According to DFT-PBEsol, LaTi2O5F (Cm, no. 8) has a magnetic moment per atom of 0.00 Bohr magnetons per atom.
According to r2SCAN+rVV10, NaY(IO3)4 (Cc, no. 9) has a magnetic moment per atom of 0.00 Bohr magnetons per atom.
At the rev-vdW-DF2 level, Rb3ReNCl5 (P1, no. 1) shows a magnetic moment per atom of 0.00 Bohr magnetons per atom.
According to r2SCAN+rVV10, PbSn2SeI4 (I4/mcm, no. 140) has a magnetic moment per atom of 0.00 Bohr magnetons per atom.
According to DFT-r2SCAN, SrLaPd2H4 (P4/mmm, no. 123) has a magnetic moment per atom of 0.00 Bohr magnetons per atom.
According to DFT-r2SCAN, Ti3CO (P3m1) has a magnetic moment per atom of 0.00 Bohr magnetons per atom.
According to r2SCAN+rVV10, SbIO6 (R3, no. 146) has a magnetic moment per atom of 0.00 Bohr magnetons per atom.
According to r2SCAN+rVV10, ScH2I (Cmc2_1, no. 36) has a magnetic moment per atom of 0.00 Bohr magnetons per atom.
According to DFT-r2SCAN, NbFeAs (F-43m, no. 216) has a magnetic moment per atom of 0.00 Bohr magnetons per atom.
At the DFT-r2SCAN level, Nb2Bi (P4/nmm, no. 129) shows a magnetic moment per atom of 0.00 Bohr magnetons per atom.
At the DFT-HSE06 level, KMgBi (P4/nmm, no. 129) shows a magnetic moment per atom of 0.00 Bohr magnetons per atom.
According to r2SCAN+rVV10, Ag2In2SiSe6 (Cc, no. 9) has a magnetic moment per atom of 0.00 Bohr magnetons per atom.